Formula & Space group & Theory & Remark & Heat of formation [eV per atom] \\
\hline
HfZr5AlAs2 & Amm2 & DFT-LDA & doubtful: it includes the strain energy of another functional's geometry & -0.73 \\